Simulation summary

Compound; System; Theory; Remark; Length of the breaking C-C bond at the TS [Å]; TS imaginary mode frequency with a frozen slab (absolute value) [1/cm]; net adsorbate charge at the transition state from Bader analysis [e]; ZPE correction to the forward barrier [eV]
the reaction chain-C6* → CCCCC* + C* on Al/Sc-terminated Al3Sc(111); chain-C6: a chain of bare carbon atoms; rev-vdW-DF2; the surface itself rearranges; 2.03; 228; -5.91; -0.06